Crystal; Case; Functional; Result
dissociation step *Zn(C2H5)2F → *Zn(C2H5)F + *C2H5 on the (0001) facet of Ru; -; harmonic transition-state theory on RPBE//rev-vdW-DF2; "log10 of the forward rate constant in s⁻¹ at 200 °C 13.0; log10 of the forward rate constant in s⁻¹ at 300 °C 13.0; log10 of the forward rate constant in s⁻¹ at 400 °C 12.9; lg(k_rev/s⁻¹) at 300 °C, site-normalised, unit coverages 4.2"
the reaction Mo(PhEt)* + O* → Mo(cyclo[C(CHCH3)CHCHCHCHCH])* + OH* on Mo(321); PhEt: ethylbenzene; harmonic transition-state theory on RPBE//rev-vdW-DF2; "log10 of the forward rate coefficient in s⁻¹ per surface site at 200 °C, for unit coverages of the reactants -4.6; log10 of the forward rate coefficient in s⁻¹ per surface site at 300 °C, for unit coverages of the reactants -1.5; log10 of the forward rate coefficient in s⁻¹ per surface site at 400 °C, for unit coverages of the reactants 0.7; lg(k_rev/s⁻¹) at 300 °C, site-normalised, unit coverages -3.1"